Calculated properties

(110)-oriented L10 TiGa surface, 9.8-Å-thick slab
functional: SCAN
vacuum work function: 4.12 eV

(110)-oriented MnFeCo2 surface (space group P4mm), 5.1-Å-thick slab
functional: DFT-PBEsol
vacuum work function: 4.66 eV

Hf3TaSe8 (space group C2/m), sheet, 2 layers
functional: DFT (LDA)
vacuum work function: 5.38 eV

(110)-oriented MnCoPdNi surface (space group Pmm2), 6.3-Å-thick slab
functional: BLYP
vacuum work function: 4.21 eV

(001)-oriented NaCl-type CrTe surface, 17.2-Å-thick slab
functional: r2SCAN+rVV10
vacuum work function: 4.30 eV

MgBrI, sulfur substituting for iodine in a sheet, site fraction 1/12
functional: DFT-PBEsol
vacuum work function: 6.15 eV

(11-20)-oriented TiTaCN surface (space group R3m), 7.7-Å-thick slab
functional: DFT (r2SCAN)
vacuum work function: 3.50 eV

Ge2SbAuTe5 (space group P3m1), (11-20) surface, 6.3 Å film
functional: DFT (LDA)
vacuum work function: 4.62 eV

TiCo2Hg (space group Fm-3m), (110) surface, 6.4 Å film
functional: DFT-PBE
vacuum work function: 4.54 eV

As4P3I3 (space group Cm), two-dimensional (2D) nanosheet, 4-layer slab
functional: r2SCAN+D4
remark: doubtful
vacuum work function: 4.91 eV

(001)-oriented NbW2Si6 surface (space group Fmmm), 6.8-Å-thick slab
functional: DFT-PBE
vacuum work function: 4.64 eV

(11-20)-oriented Mn2IrCoGe2 surface (space group P-6m2), 4.1-Å-thick slab
functional: DFT-PBEsol
vacuum work function: 4.71 eV

(100)-oriented Hf4AgCu surface (space group C2/m), 22.7-Å-thick slab
functional: DFT (LDA)
vacuum work function: 3.56 eV

(11-20)-oriented CoNiSi4 surface (space group R-3m), 7.6-Å-thick slab
functional: revPBE
vacuum work function: 4.74 eV

(0001)-oriented hexagonal WSi2 surface, 11.1-Å-thick slab
functional: hybrid DFT (HSE06)
vacuum work function: 4.41 eV
experiment: WSi2 (I4/mmm): work function 4.7 eV (approximate mid-value of reported values)

CdNiSe2 (space group R3m), (11-20) surface, 6.1 Å film
functional: DFT (r2SCAN)
remark: doubtful
vacuum work function: 5.39 eV